According to r²SCAN, InLiNa2Br2Cl4 [P1, No. 1] (-0.8% uniaxial strain along [100]) has an E(ε) − E(0) of 0.171 meV atom⁻¹ and a tension-positive uniaxial stress of -0.257 GPa.
At the PET-OMAD-S (machine-learned potential) level, GaZr2Sb3 [P-4m2, No. 115] shows an atomic volume of 21.9 Å^3/atom.
At the GGA-PBEsol level, AlGa2In2As5 [I-4m2, No. 119] (+1.6% biaxial strain in the (001) plane) shows a lowest optical-branch frequency at the BZ center (negative for an imaginary mode) of 46.74 cm⁻¹.
At the GGA-PBEsol level, B2PSb [R3m, No. 160] shows a lowest optical-branch frequency at the BZ center (negative for an imaginary mode) of 81.08 cm⁻¹, a mean phonon thermal conductivity κph at a temperature of 300 K of 113.9 W/mK, an in-plane (⊥ c) lattice thermal conductivity at 300 K of 147.1 W/mK and a mean κ_lat of the monoisotopic crystal at T = 300 K of 135.1 W/mK.